Computed values

## Ti12Ga8SiN3 (R32), no spin
r2SCAN results
mean atomic volume: 14.1 Å³/atom

## strontium zinc tin selenide SrZnSnSe4 (Fdd2, no. 43)
r2SCAN results
mean atomic volume: 28.4 Å³/atom